Calculated properties

| formula | case | functional | remark | classical hole capture barrier at charge +4 from the configuration coordinate diagram [eV] |
|---|---|---|---|---|
| monoclinic hafnium(IV) oxide | As_O defect, O site with 4 Hf ligands, mean bond length 2.20 Å, net spin moment 0 μB when the charge is +5 and 1 μB when it is +4, metastable geometry at charge +5 | r²SCAN | it has rearranged away from the named sites; one charge is never the lowest (negative U); an unsure charge correction; the host also self-traps holes; such barriers missed their lab check, and real ones can be far lower | 0.15 |